polar orthorhombic (Pca21) HfO2 with Al on 12.5% of the cation sites and compensating vacancies on 3.12% of the O sites, with the dopants filling adjacent cation planes in turn, normal to the polar phase's b axis, stress-free, Hf28Al4O62 cell, uniform polarization reversal with the polar and spacer layers swapping roles | r2SCAN+rVV10 (remark: not checked against measurements; includes an atom's hop to another site; another path to the same state is lower) | energy barrier for polarization reversal 83.8 meV per formula unit
polar orthorhombic Hf0.5Zr0.5O2 (space group 29) with cation-site Ca at 3.12% and compensating O vacancies on 1.56% of the O sublattice, stress-free, one quasi-random Zr16Hf15CaO63 cell | PBEsol (remark: not checked against measurements) | computed band gap (counting any defect levels) 3.6 eV
HfO2 (space group P21/c), baddeleyite structure, axes a < b < c, β = 100°, in uniaxial strain normal to (001), lateral lattice held | r2SCAN | frequency of the softest non-translational phonon mode in a small supercell under 6.8% tensile strain (negative values denote imaginary modes) 2.18 THz
clean monoclinic ZrO2(001) surface, surface O atom (bonded to 4 Zr; 2.0 Å below the surface's top heavy atom; one of 4 alike) | HSE06 ΔSCF on r2SCAN+rVV10 geometries (remark: its lab check passed, but had no case like this; the surface is metastable, as it has a lower form) | E_B(O 1s) (E_vac = 0, calibrated to one experimental line) 536.00 eV | ΔBE(O 1s) vs. the substrate peak 0.32 eV
gas-phase dissociative electron attachment e⁻ + dmae → (CH3)2NCH2CH2 + O⁻, parent molecule: 2-dimethylaminoethoxyl radical | ωB97M-V//ωB97X-D3(BJ) (remark: not checked against measurements) | thermochemical threshold at 0 K 2.58 eV
NH3 adlayer on the Si/Ti-terminated Ti5Si3(0001) surface, 1.44 nm² cell | rev-vdW-DF2 (remark: not checked against measurements; the program warned about an electronic state) | average binding energy per adsorbate at 0.7 per nm², with negative meaning bound -1.27 eV | average binding energy per adsorbate at 2.8 per nm², with negative meaning bound -1.11 eV | average binding energy per adsorbate at 4.2 per nm², with negative meaning bound -1.03 eV | average binding energy per adsorbate at 5.6 per nm², with negative meaning bound -0.94 eV
the gas-phase dissociative ionization e⁻ + HfMe4 → HfMe3⁺ + CH3 + 2 e⁻ | PBE0-D3(BJ)//ωB97X-D3(BJ) (remark: not checked against measurements) | thermochemical threshold at 0 K 9.60 eV
amorphous GaZnO_x (Ga/Zn = 1/5), Zn atom (with a share of the trapped electrons; neighbours O at 2.02, 2.06 and 2.17 Å; nearest metal Zn at 2.51 Å; 3.29 Å from the defect) at an O vacancy holding one H (charge -1; as H on metal; the missing O was bonded to 4 Zn; nearest metals Zn at 1.8 Å, Zn at 1.8 Å, Zn at 2.2 Å, Zn at 2.7 Å and Zn at 3.3 Å) | HSE06 ΔSCF on r2SCAN geometries (remark: not checked against measurements; a learned potential made the glass; metals trap two of the electrons, and in HSE06 such forms are almost never as stable as charge +1; without the cell's charged background, about 0.2 eV higher per unit of positive charge) | Zn 2p BE shift vs. mean Zn BE of the defect-free film -0.23 eV
isolated neutral N–Se atom pair, lowest electronic state found, head-on collision, by centre-of-mass energy | scalar-relativistic CCSD(T) (remark: not checked against measurements) | r_min(E = 1 eV) 1.319 Å | r_min(E = 3 eV) 1.273 Å | r_min(E = 10 eV) 1.170 Å | r_min(E = 30 eV) 1.023 Å | r_min(E = 100 eV) 0.813 Å | r_min(E = 1000 eV) 0.3935 Å
β-trisilicon tetranitride, substitutional Sb on the Si site, charge 0, spin 1/2, about Cs symmetry, nucleus: Si with 4 N at 1.70 to 1.73 Å, 3.23 Å from the atom with the most spin | HSE06 (remark: this charge is never the stable one) | spin density integrated over the atom's Voronoi cell 0.006 electrons | spin-up minus spin-down s occupation in the atom's PAW sphere 0.001 electrons | PAW-sphere p spin population of the atom 0.002 electrons | d-projected spin magnetization within the atom's PAW sphere 0.002 electrons
gaseous CHFBrI, name: bromofluoroiodomethane | ωB97M-V//ωB97X-D3(BJ) | I(5p) character of the hole left by vertical ionisation 84 % | Br(4p) character of the hole left by vertical ionisation 15 % | r_rms of the orbital vacated on vertical ionisation 1.9 Å
migration of atomic boron into the Mo(321) stepped surface, 1.8 B atoms/nm², from its most stable site on the surface to that up to 2.15 Å deep | BEEF-vdW + harmonic transition-state theory on rescaled rev-vdW-DF2 geometries and vibrations (remark: not checked against measurements) | log₁₀ k (T = 200 °C, k in s⁻¹) -9.0 | log₁₀ k (T = 300 °C, k in s⁻¹) -5.3 | log₁₀ k (T = 400 °C, k in s⁻¹) -2.6
Si(001)-(2×1):H, reaction GeCl2(g) + H* → GeHCl2* (insertion in a surface bond) at a surface Ge atom next to Ge, 2.36 nm² cell | RPBE//r2SCAN+rVV10 (remark: not checked against measurements) | energy change on reactant adsorption (adsorbed minus separated) 0.28 eV | final-state energy referenced to the separated reactants -0.32 eV
diamond cubic elemental silicon (space group No. 227), vacancy paired with In at a substitutional site, charge -2, spin 1/2, about C2h symmetry, nucleus: Si with 3 Si at 2.34 to 2.38 Å and 1 In at 2.81 Å, 3.76 Å from the atom with the most spin, mean of 2 alike | HSE06 (remark: rough, as it's sensitive to the k-mesh; the isotropic part lacks core polarization) | isotropic part of the ²⁹Si hyperfine tensor 34.4 MHz | ²⁹Si anisotropic HFCC A_aniso (A∥ = A_iso + 2A_aniso) 1.05 MHz
Hf/1H-MoSe2 monolayer with one upper-face Se monovacancy (one Hf atom, no substrate) | r2SCAN+rVV10 (remark: not checked against measurements; from below, a trap on the path costs more to leave; the highest hop lies on one face, not in the crossing; assumes that the spin changes freely; leaving the opening costs more) | ΔE‡ for downward passage through the sheet, relative to the landing site on the upper face 4.17 eV | activation energy for passing through the sheet from below, starting from the landing site 0.09 eV
the reaction Ni(tmeda)* → Ni(CH3N(CH3)CH2CHN(CH3)CH3)* + H* on Ni(111), tmeda: tetramethylethylenediamine | rev-vdW-DF2 (remark: this method puts whole depositions too far uphill) | reaction energy at infinite separation of the adsorbed species 0.45 eV
amorphous Al2O3 with 7.2 OH per nm², bis(tert-butylimido)bis(dimethylamido)molybdenum adsorbed on a full inhibitor layer of (dimethylamino)trimethylsilane (bound by SiMe3(NMe2) + H* → SiC3H9* + C2H7N; 2.7 per nm²), less one molecule per cell,, 1.11 nm² cell | ωB97M-V//r2SCAN+rVV10 (remark: not checked against measurements; crowded by its periodic images; one patch of a glass that a learned potential made; the slab has a lower form) | molecular adsorption energy (negative if bound) -1.27 eV
isolated neutral Tc–Cs atom pair, lowest electronic state found, positive if the Cs end is positive | scalar-relativistic r2SCAN | dipole moment at R = 2.4 Å 5.60 D | dipole moment at R = 2.6 Å 5.99 D
gas-phase dissociation YMe3 → YMe2 + CH3 | B2GP-PLYP-D3(BJ)//ωB97X-D3(BJ) (remark: not checked against measurements) | bond cleavage energy at 0 K 2.70 eV
CH2CCCCH2 adsorbed on Ru/Si-terminated CsCl-type RuSi(110) | detailed balance with unit sticking on optB88-vdW//rev-vdW-DF2 (remark: the same calculation in rev-vdW-DF2 missed its lab check on binding energies) | log10 k_des (s⁻¹) at 200 °C -4.4 | log10 k_des (s⁻¹) at 300 °C -0.3 | log10 k_des (s⁻¹) at 400 °C 2.6
extra Li atom in porous OSG (SiCOH) with CH3:Si = 2:3, charge +1, mean over cells | PBEsol on r2SCAN geometries (remark: not checked against measurements; the glass is a bond-switching model) | ΔE‡ for 10 Å migration from the lowest-energy site 0.69 eV
indium gallium zinc oxide (space group No. 10), substitutional Se on the O site, Ga and Zn ordered in rows, charge +3, spin 1/2, on the O site with 1 Ga and 3 In at a mean 2.15 Å, about C1 symmetry, nucleus: In with 5 O at 2.08 to 2.25 Å and 1 Se at 2.89 Å, 2.89 Å from the atom with the most spin | r2SCAN on HSE06 geometries (remark: this charge is never the stable one; the isotropic part lacks core polarization) | ¹¹⁵In isotropic hyperfine constant 31.9 MHz | anisotropic ¹¹⁵In hyperfine interaction constant b (A∥ = a + 2b) 2.76 MHz
polar orthorhombic (Pca21) ZrO2 with Zn on 3.12% of the cation sites and compensating vacancies on 1.56% of the O sites, stress-free, one quasi-random Zr31ZnO63 cell, uniform polarization reversal through the tetragonal structure | r2SCAN (remark: not checked against measurements) | energy barrier for polarization reversal 28.7 meV per formula unit | energy difference between the reversed and initial states at fixed dopant positions 8.0 meV per formula unit | spontaneous polarisation along c, taken as half the switched charge 47.1 μC cm⁻²
V-doped antipolar o-ZrO2 (Pbca) with 12.5% V and 3.12% compensating vacancies, both as fractions of the cation sites, stress-free, one quasi-random Zr27V4O64 cell | HSE06 on r2SCAN+rVV10 geometries (remark: not checked against measurements) | highest occupied level relative to that of the polar Pca2_1 phase, aligned at the anions 0.02 eV | ΔE_C relative to the polar Pca21 phase (aligned at the anions) -0.41 eV